First-principles data

Ag2I3Br (P21/m) was studied in rev-vdW-DF2, where its calculated density equals 5.69 g/cc and its decomposition energy (negative if stable) equals 13 meV/atom.
Within r2SCAN, HfMnSb2 (P-3m1) is found to have a calculated density of 8.45 g/cc, a decomposition energy (negative if stable) of -13 meV/atom, a cohesive energy per atom of 4.11 eV per atom and a D(EF) of 0.38 per eV per atom.
Within r2SCAN, B1 yttrium antimonide is found to have a calculated density of 5.84 g/cc, a decomposition energy (negative if stable) of -269 meV/atom, a cohesive energy per atom of 4.73 eV per atom and a D(EF) of 0.11 per eV per atom. Experiment gives it a density of 5.97 g/cm³ (cubic) and a cohesive energy of 911 kJ/mol (heats of formation).
Within r2SCAN, AgMg2AlSe4 (I-42m) is found to have a calculated density of 4.07 g/cc, a decomposition energy (negative if stable) of -1 meV/atom and a cohesive energy per atom of 3.61 eV per atom.
NiCo2S4 (C2/m) was studied in r2SCAN, where its calculated density equals 4.98 g/cc, its decomposition energy (negative if stable) equals 71 meV/atom, its cohesive energy per atom equals 4.17 eV per atom and its D(EF) equals 0.06 per eV per atom.
SrZnAsF (P4/nmm) was studied in r2SCAN, where its calculated density equals 5.35 g/cc, its decomposition energy (negative if stable) equals -18 meV/atom and its cohesive energy per atom equals 3.87 eV per atom.
Sr2HfS4 (Pbam) was studied in r2SCAN+rVV10, where its calculated density equals 4.64 g/cc, its decomposition energy (negative if stable) equals 30 meV/atom and its cohesive energy per atom equals 5.47 eV per atom.
Within r2SCAN, Pd3Se8 (R-3) is found to have a calculated density of 6.67 g/cc, a decomposition energy (negative if stable) of 32 meV/atom, a cohesive energy per atom of 3.19 eV per atom and a D(EF) of 0.58 per eV per atom.
Within r2SCAN, Zr4ZnO2 (Cmcm) is found to have a calculated density of 7.10 g/cc, a decomposition energy (negative if stable) of 83 meV/atom, a cohesive energy per atom of 5.97 eV per atom and a D(EF) of 0.40 per eV per atom.
Within r2SCAN, MgAlON (Pca21) is found to have a calculated density of 3.04 g/cc, a decomposition energy (negative if stable) of 85 meV/atom and a cohesive energy per atom of 5.45 eV per atom.
MgCoGe (P4/nmm) was studied in PBEsol, where its calculated density equals 5.73 g/cc, its decomposition energy (negative if stable) equals -67 meV/atom and its D(EF) equals 0.56 per eV per atom.
SrCo3O6 (Cmcm) was studied in r2SCAN, where its calculated density equals 5.08 g/cc, its decomposition energy (negative if stable) equals -31 meV/atom, its cohesive energy per atom equals 5.01 eV per atom and its D(EF) equals 0.22 per eV per atom.
LiVP2Se6 (C2) was studied in r2SCAN+rVV10, where its calculated density equals 4.33 g/cc, its decomposition energy (negative if stable) equals -22 meV/atom and its cohesive energy per atom equals 3.58 eV per atom.
Within r2SCAN, Ni2ScSbO6 (R3) is found to have a calculated density of 5.84 g/cc, a decomposition energy (negative if stable) of -3 meV/atom and a cohesive energy per atom of 5.30 eV per atom.
MgGaF5 (C2221) was studied in r2SCAN+rVV10, where its calculated density equals 4.15 g/cc, its decomposition energy (negative if stable) equals 15 meV/atom and its cohesive energy per atom equals 4.65 eV per atom.
baryte (barium sulfate) was studied in r2SCAN, where its calculated density equals 4.45 g/cc, its decomposition energy (negative if stable) equals -157 meV/atom and its cohesive energy per atom equals 5.18 eV per atom. When it is measured, the density is 4.5 g/cm³ (rhombic) and the cohesive energy is 2929 kJ/mol (298.15 K, enthalpy of atomisation at 298 K).
calcium metavanadate (C2/m) was studied in r2SCAN, where its calculated density equals 3.10 g/cc, its decomposition energy (negative if stable) equals -11 meV/atom and its cohesive energy per atom equals 5.98 eV per atom.
Fe8O9 (P1) was studied in r2SCAN+U, where its calculated density equals 5.44 g/cc and its decomposition energy (negative if stable) equals 60 meV/atom.
Na4Ni5O10 (P-1) was studied in r2SCAN+U, where its calculated density equals 4.70 g/cc and its decomposition energy (negative if stable) equals 0 meV/atom.
DyThNi4 (Pmmm) was studied in r2SCAN, where its calculated density equals 9.97 g/cc, its decomposition energy (negative if stable) equals 49 meV/atom and its D(EF) equals 0.87 per eV per atom.
Within r2SCAN, CrB-type calcium monosilicide is found to have a calculated density of 2.39 g/cc, a cohesive energy per atom of 3.98 eV per atom and a D(EF) of 0.368 per eV per atom. In experiments on it, the density is 2.39 g/cm³.
Within r2SCAN, calcium copper ruthenate (Im-3) is found to have a calculated density of 6.75 g/cc, a decomposition energy (negative if stable) of 5 meV/atom, a cohesive energy per atom of 4.93 eV per atom and a D(EF) of 0.31 per eV per atom.
Within r2SCAN, Fe3Co7 (C2/m) is found to have a calculated density of 8.57 g/cc, a decomposition energy (negative if stable) of 17 meV/atom, a cohesive energy per atom of 4.82 eV per atom and a D(EF) of 0.71 per eV per atom.
magnesium tin nitride (I-42d) was studied in r2SCAN, where its calculated density equals 5.09 g/cc, its decomposition energy (negative if stable) equals 21 meV/atom and its cohesive energy per atom equals 4.12 eV per atom.